First-principles data

Calculations on a complex of a gallium atom occupying an aluminum lattice site and a nitrogen interstitial in aluminum nitride (charge +2, spin 1/2, about C1 symmetry, nucleus: N with 4 Al at 1.85 to 1.91 Å, 2.85 Å from the atom with the most spin) with DD-PBE0 on HSE06 geometries yield an isotropic ¹⁴N hfcc of 4.31 MHz, an axial part b of the ¹⁴N hyperfine interaction (A∥ = a_iso + 2b) of 1.45 MHz, a quadrupolar coupling constant C_Q for nitrogen-14 of 0.32 MHz and a spin density integrated over the atom's Voronoi cell of 0.025 electrons.
With r2SCAN on HSE06 geometries, we obtain for a complex of an indium atom occupying a gallium lattice site and a manganese atom occupying a gallium lattice site in gallium nitride (charge +1, spin 3/2, about C1 symmetry, nucleus: N with 1 Mn at 1.88 Å and 3 Ga at 1.99 to 2.01 Å, 1.88 Å from the atom with the most spin) (remark: in a test radical the isotropic part was over 25% off the all-electron value) an isotropic ¹⁴N hfcc of -1.89 MHz and an axial part b of the ¹⁴N hyperfine interaction (A∥ = a_iso + 2b) of -1.66 MHz.
Calculations on a complex of an aluminum atom occupying a boron lattice site and antisite boron on the nitrogen sublattice in h-boron nitride (space group #194) (at the measured lattice, charge +1, spin 1/2, about Cs symmetry, nucleus: N with 3 B at 1.40 to 1.46 Å, 2.71 Å from the atom with the most spin, mean of 2 alike) with DD-PBE0 on HSE06 geometries yield an isotropic ¹⁴N hfcc of 1.41 MHz, an axial part b of the ¹⁴N hyperfine interaction (A∥ = a_iso + 2b) of 2.17 MHz, a quadrupolar coupling constant C_Q for nitrogen-14 of 0.51 MHz and a spin density integrated over the atom's Voronoi cell of 0.038 electrons.